First-principles data

With DFT-HSE06, we obtain for RbNa3Pa4S12 in Im-3, no. 204 a calculated lowest direct bandgap of 2.72 eV, a calculated electronic band gap E_g with SOC included of 2.48 eV and a calculated E_g^dir (with SOC) of 2.50 eV.